Compound & Space group & Case & Method & Ionization energy [eV] \\
\hline
monoclinic Hf₄ZrSe₁₀ & C2/m & 2D sheet, thickness of 2 layers & r2SCAN+D3(BJ) & 5.9 \\